DFT results

At the PBEsol level, Eu2SiN2O2 (P-3m1) shows a D(E) averaged from about 0.2 eV below to about 0.2 eV above E$_{F}$ of 1.476 states/eV per atom, a spin polarisation in the vicinity of the Fermi level of 99.84 % and a largest local spin magnetic moment μ$_{spin}$ of 6.019 Bohr magnetons.

At the PBEsol+SOC level, In$_{2}$AsP (P4/mmm) shows a D(E) averaged from about 0.2 eV below to about 0.2 eV above E$_{F}$ of 0.584 states/eV per atom.